Calculated properties

delafossite AgScO2, Mg(Sc), in equilibrium with the phases into which the crystal would decompose by r2SCAN with HSE06 band edges => formation energy ΔEf with the Fermi level at the center of the bandgap -0.16 eV
Ba3Al(BO3)3 in R-3, Nd(Ba), in the growth that favours it most by r2SCAN with HSE06 band edges => formation energy E_f of the defect with charge +1 for a Fermi level at the top of the valence band -2.79 eV, formation energy E_f of the defect with charge 0 for a Fermi level at the top of the valence band 2.32 eV, formation energy E_f of the defect with charge -1 for a Fermi level at the top of the valence band 7.87 eV
WAl5 in P6322 by HSE06+SOC => Seebeck coefficient along a at zero doping and T = 600 K 2 μV K⁻¹, intrinsic Scc(900 K) -8 μV K⁻¹
CuInSeS in R3m by r2SCAN => rms vibrational amplitude of copper along a single axis at T = 298 K 0.139 angstrom, rms vibrational amplitude of indium along a single axis at T = 298 K 0.113 angstrom, rms vibrational amplitude of selenium along a single axis at T = 298 K 0.113 angstrom, rms vibrational amplitude of sulfur along a single axis at T = 298 K 0.106 angstrom
Cr2CoRh9 in P4/mmm by r2SCAN+SOC => local orbital moment on Cr for spin quantisation along the c axis 0.009 μ_B, orbital moment per Cr atom (M ∥ a) 0.007 μ_B
tetrataenite (FeNi) by r2SCAN+SOC => local orbital moment on Fe for spin quantisation along the c axis 0.053 μ_B, μ_orb of Fe (spins ∥ [110]) 0.049 μ_B
film of trigonal Hf2N2S(0001) on cubic PbS(100) by r2SCAN+rVV10 with HSE06 band edges (remark: this method missed its lab check) => CBM of the film relative to the substrate 0.81 eV
Ti4CrBi2 in I4/mcm by r2SCAN+SOC => local orbital moment on Bi for spin quantisation along the c axis 0.008 μ_B, orbital moment per Bi atom (M ∥ a) 0.006 μ_B
Mg4HgS5 in R3m by r2SCAN => rms vibrational amplitude of magnesium along a single axis at T = 298 K 0.116 angstrom, rms vibrational amplitude of mercury along a single axis at T = 298 K 0.184 angstrom, rms vibrational amplitude of sulfur along a single axis at T = 298 K 0.118 angstrom
Zr3RhIr2Zn3 in P-62m, 193Ir Mössbauer spectrum by r2SCAN => electric quadrupole splitting at the iridium nucleus 4.01 mm/s, Ir-site Vzz 26.0 ×10²¹ V/m², EFG asymmetry (Ir) 0.00
δ-Ni2Si(001) with a tetragonal NbAs(001) overlayer by r2SCAN+rVV10 (remark: the work of separation and contact potential missed their lab checks) => work of interfacial separation 2.28 J/m², contact potential difference Φ(film) − Φ(substrate) -0.27 eV
Zr2PdAu in P4/mmm by r2SCAN => Au-site Vzz -17.5 ×10²¹ V/m², EFG asymmetry (Au) 0.00, magnitude of the Au quadrupole coupling constant 232 MHz, highest ν_NQR(Au) 116 MHz